Calculated properties

We ran spin-polarised G₀W₀@HSE06 (with PBEsol+U's spin-orbit coupling added) on K2Fe3O4 (Ibam, no. 72) (start: HSE06) and found that its band gap by G0W0 from HSE06 with spin-orbit coupling is 1.79 eV, its splitting of the conduction edge between the spins by G0W0 from HSE06 with spin-orbit coupling is 0.00 eV and its margin from the conduction edge up to the lowest empty d level by G0W0 from HSE06 with spin-orbit coupling is 0.76 eV.